DFT results

Formula & Symmetry & Case & Functional & Remark & Surface energy [J/m²] \\
\hline
tetragonal CoGa$_{2}$(1 0 0) slab & I4/mmm, No. 139 & t$_{film}$ = 7.9 Å & WC & doubtful: it includes the strain energy of another functional's geometry & 1.5 \\
orthorhombic Nb$_{2}$Ni$_{2}$GeSi(0 1 0) slab & Pmc2$_{1}$, No. 26 & t$_{film}$ = 14.2 Å & HSE12s & doubtful: it includes the strain energy of another functional's geometry & 2.7 \\
Ti2MoAl & P4/mmm & (110) surface, 11.4 Å film & HSEsol+SOC & doubtful: it includes the strain energy of another functional's geometry & 2.5 \\
Y3Co & Pnma & (001) surface, 6.2 Å film & MACE-MPA-0 (machine-learned potential) & - & 0.9 \\
monoclinic RbLiCdS$_{2}$(0 1 0) slab & C2/m, No. 12 & t$_{film}$ = 4.2 Å & r2SCAN+D3(BJ)-ATM & doubtful: it includes the strain energy of another functional's geometry & 0.5 \\
In2GaP2Sb & Imm2 & (010) surface, 18.8 Å film & mBEEF & doubtful: it includes the strain energy of another functional's geometry & 0.7 \\
LiC2HO2 & P-1 & (010) surface, 14.1 Å film & DFT-LDA & doubtful: it includes the strain energy of another functional's geometry & 0.3 \\
tetragonal LuAu$_{4}$(1 0 1) slab & I4/m, No. 87 & t$_{film}$ = 10.5 Å & GGA-PBEsol & - & 1.5 \\
Ru3Co2Ni & P3m1 & (11-20) surface, 7.9 Å film & GGA-PBEsol & - & 3.1 \\
monoclinic In$_{2}$ZrCl$_{6}$(0 0 1) slab & C2/m, No. 12 & t$_{film}$ = 17.2 Å & SOGGA & doubtful: it includes the strain energy of another functional's geometry & 0.0 \\
tetragonal Mg$_{2}$La$_{3}$Ag(1 0 1) slab & P4/mmm, No. 123 & t$_{film}$ = 11.0 Å & PET-OMAD-S (machine-learned potential) & - & 0.8 \\
Ti2Si & P-62m & (10-10) surface, 11.8 Å film & DFT-LDA & doubtful: it includes the strain energy of another functional's geometry & 2.6 \\
orthorhombic NbFeGe(1 0 0) slab & Pnma, No. 62 & t$_{film}$ = 12.5 Å & DFT-LDA & doubtful: it includes the strain energy of another functional's geometry & 2.9 \\
orthorhombic SrLaAuSTe$_{2}$(0 1 0) slab & Cmcm, No. 63 & t$_{film}$ = 7.2 Å & HISS+SOC & doubtful: it includes the strain energy of another functional's geometry & 0.5 \\
NiAs-type niobium(II) sulfide(11$\bar{2}$0) slab & P6$_{3}$/mmc, No. 194 & t$_{film}$ = 6.5 Å & HSE & doubtful: it includes the strain energy of another functional's geometry & 1.0 \\
monoclinic MgBiS$_{2}$Br(1 0 0) slab & C2/m, No. 12 & t$_{film}$ = 12.6 Å & HSE & - & 0.3 \\
TiZn3 & P63/mmc & (0001) surface, 8.5 Å film & r²SCAN & - & 1.6 \\
Mn2Co3Si & Cmmm & (010) surface, 17.9 Å film & HSE & doubtful: it includes the strain energy of another functional's geometry & 1.9 \\
rhombohedral Fe$_{6}$Co(0001) slab & R$\bar{3}$m, No. 166 & t$_{film}$ = 11.3 Å & r²SCAN & doubtful: it includes the strain energy of another functional's geometry & 2.9 \\
rhombohedral BaNi$_{3}$(11$\bar{2}$0) slab & R$\bar{3}$m, No. 166 & t$_{film}$ = 4.1 Å & r2SCAN+rVV10 & - & 1.4 \\
orthorhombic ScPdIn$_{2}$(0 0 1) slab & Cmcm, No. 63 & t$_{film}$ = 10.9 Å & r2SCAN+D3(BJ)-ATM & doubtful: it includes the strain energy of another functional's geometry & 1.5 \\
Ga5As4Sb & I-4m2 & (100) surface, 8.1 Å film & DFT-LDA & doubtful: it includes the strain energy of another functional's geometry & 0.7 \\
Li2TeS3 & P21/c & (001) surface, 11.5 Å film & MACE-MPA-0 (machine-learned potential) & - & 0.2 \\
tetragonal Ti$_{2}$RuB$_{2}$(1 0 0) slab & P4/mbm, No. 127 & t$_{film}$ = 8.7 Å & mBEEF & doubtful: it includes the strain energy of another functional's geometry & 3.7 \\